DFT results

crystal; symmetry; system; functional; remark; log10 of the boron solubility (atoms per host atom) at 400 °C; log10 of the boron solubility (atoms per host atom) at 800 °C
Ta; No. 136; one boron atom captured by a single vacancy, the lowest of the inequivalent Ta sites, vacancies in equilibrium, under 1 bar each of B2H6 and H2, if no compound forms; RPBE on rescaled r²SCAN geometries; "not checked against measurements; beyond the dilute limit, so only a formal value"; -1.1; 1.6